Simulation summary

Calculations on a vanadium substitutional on zirconium in zircon (ZrSiO₄) with DD-RSH-CAM yield a d_NN(V–O) at q = -2 of 2.16 Å, a vanadium displacement from the lattice site in the -2 charge state of 0.30 Å, a d_NN(V–O) at q = -3 of 2.15 Å and a vanadium displacement from the lattice site in the -3 charge state of 0.30 Å.
Calculations on a vanadium substitutional on tantalum in ferroelectric TaLiO₃ in R3c with DD-RSH-CAM (remark: this charge state isn't settled) yield a d_NN(V–O) at q = +4 of 1.63 Å, a vanadium displacement from the lattice site in the +4 charge state of 0.65 Å, a d_NN(V–O) at q = +3 of 1.66 Å, a vanadium displacement from the lattice site in the +3 charge state of 0.61 Å, a d_NN(V–O) at q = 0 of 1.70 Å and a vanadium displacement from the lattice site in the 0 charge state of 0.14 Å.